Calculated properties

According to HSE06@PBE, ordered Sn0.5Si0.5O2 (Cmmm) (+3% (001) biaxial strain, out-of-plane dimension fixed) has a calculated direct band gap of 3.316 eV.
At the PBEsol0 level, high-temperature clinoenstatite (magnesium metasilicate) (C2/c) (uniaxial strain ε = -2% along [001]) shows a calculated direct band gap of 7.122 eV. As measured, unstrained MgSiO3 (enstatite, Pbca) has a band gap of 8.8 eV (300 K, normal-incidence specular reflectance).
According to GW (G₀W₀@PBE), rubidium hydroxide (P21/m) (+1.5% (010) biaxial strain, out-of-plane dimension fixed) has a calculated direct band gap of 5.773 eV.
At the PBE+D3(BJ) level, a sheet of Sb2SSeI2 (+1.5% biaxial strain in its plane) shows a calculated direct band gap of 1.697 eV.